Calculated properties

VP2O7 (P21); r2SCAN+U; heat of formation: -2.5 eV per atom
K1 Rb1 S1 (Pnma); r2SCAN+rVV10; heat of formation: -1.3 eV per atom
Sr4Fe6O13 (Iba2); r2SCAN+U; heat of formation: -2.2 eV per atom
Ba2 Mn1 Te3 (Pnma); r2SCAN; heat of formation: -1.6 eV per atom
inverse Heusler Mn2RuSi (F-43m); r2SCAN; heat of formation: -0.4 eV per atom
MgVO3 (Cmcm); r2SCAN; heat of formation: -2.8 eV per atom
Cr1 O4 W1 (Cmmm); r2SCAN; heat of formation: -2.3 eV per atom
Al1 H6 La1 (R-3m); r2SCAN; heat of formation: -0.4 eV per atom